Simulation summary

crystal  space group  case  theory  remark  result
RhAuAg4  Pmmm  -  HSE  -  isotropic aggregate VP 3.604 km/s; polycrystalline shear wave velocity 1.666 km/s; ΘD (elastic) 217.0 K
SrMgAuGa  R3m  -  HSE  -  atomic volume 26.0 Å3/atom
Cu4 Pb1 Sn1 Te6  Cm  -  PET-OMat-S (machine-learned potential)  -  bulk modulus B 44 GPa
Hf1 O7 Ta2  Pa-3  -  r²SCAN  without LO-TO splitting  ω_max(Γ) 1017 cm⁻¹
Ag2 Cd1 Ge1 Se2 Te2  C2  -  PET-OMAD-S (machine-learned potential)  without LO-TO splitting  ω_max(Γ) 247 cm⁻¹
Ag2Cu2TiTe4  I-42m  -  MACE-MPA-0 (machine-learned potential)  -  arithmetic mean of the Voigt and Reuss shear moduli 16.36 GPa; Hill-averaged Young's modulus 42.95 GPa; C11 58.46 GPa; C12 29.27 GPa; C13 29.75 GPa; C33 49.99 GPa
Ru2Ti2CN  Pm  -  DFT-LDA  -  E_form -0.67 eV atom⁻¹
In1 Pd1  Pm-3m  +1% (111) biaxial strain  HSE  -  atomic volume 17.7 Å3/atom
Nb2 Ta1  C2/m  +1% strain applied along the [100] axis  r²SCAN  without LO-TO splitting  ω_max(Γ) 191 cm⁻¹
F1 Mn1 Se1  P3m1  -  r2SCAN+rVV10  -  density of electronic states g(E) within roughly 0.2 eV on either side of the Fermi level 0.324 states/eV per atom; mean Fermi velocity ⟨vF⟩ 3.209 10⁵ m/s; degree of spin polarisation around EF 99.99 %; largest local spin magnetic moment μ_spin 3.991 Bohr magnetons
Cu1 Hf1 Ir1 Sc1  F-43m  -  GGA-PBEsol  -  intrinsic resistivity at 300 K 36.3 μΩ cm
Ge1 Pt3 Si2 Ti2 Zr1  Cm  -  HSE12s  -  calculated Eg 1.58 eV
Cu2 Pd3  R-3m  at 8 GPa  HSE  -  density of electronic states g(E) within roughly 0.2 eV on either side of the Fermi level 0.467 states/eV per atom
Ga1 Mo2  I4/mmm  -  TPSS  -  density of electronic states g(E) within roughly 0.2 eV on either side of the Fermi level 0.866 states/eV per atom; mean Fermi velocity ⟨vF⟩ 3.234 10⁵ m/s
NbAs  I41md  -1.2% biaxial strain in the (100) plane  r²SCAN  -  min. optical phonon freq. at Γ (imag. as negative) 149.1 cm⁻¹
Sr2ScNbO6  C2/m  -  HSE  -  E_form -3.30 eV atom⁻¹